aqueous reaction H2O2 + Si(OH)3(OSi(OH)2(NHSiH3)) → SiH3(NH2) + Si(OH)2(OOH)(OSi(OH)3), 1 M in pure H2O, no dissociation, no explicit solvent waters by PBE0-D3(BJ)/SMD//B3LYP-D4 (remark: checked against only a few measurements) → Gibbs energy of reaction at 25 °C -7.9 kJ/mol